According to r2SCAN+rVV10, Fm-3m AgCl(111) on a R-3m SrUO4(01-12) substrate has a work of separation per unit area of 0.685 J m-2, a shortest distance across the interface of 2.23 Å and an interface dipole (ID) of 1.19 eV.